Computed values

RuHCl6 in C2/m, at 2 GPa
functional: hybrid DFT (HSE06)
magnetic moment per atom: 0.00 Bohr magnetons per atom

Mn3Si (manganese silicide) in Fm-3m, -3.6% uniaxial strain along [001], other dimensions held
functional: vdW-DF-cx
magnetic moment per atom: 0.35 Bohr magnetons per atom

MnGe4 (manganese germanide) in Im-3m
functional: hybrid DFT (HSE06)
magnetic moment per atom: 0.74 Bohr magnetons per atom

intermetallic YGdAl4 in F-43m
functional: DFT (r2SCAN)
magnetic moment per atom: 1.31 Bohr magnetons per atom

MoF2Cl2 in P2/c, at 4.5 GPa
functional: r2SCAN+rVV10
magnetic moment per atom: 0.40 Bohr magnetons per atom

Ti3Rh in Fm-3m
functional: LAK
remark: not the ground state; doubtful: the cells may be in different spin or electronic states, so their differences needn't come from the stated change
magnetic moment per atom: 0.76 Bohr magnetons per atom

intermetallic Ni3Au3Pd2 in C222
functional: hybrid DFT (HSE06)
magnetic moment per atom: 0.38 Bohr magnetons per atom

Na2AuCoO4 (sodium gold cobalt oxide) in Cm, +1.5% biaxial strain in the (100) plane
functional: AM05+U
magnetic moment per atom: 0.00 Bohr magnetons per atom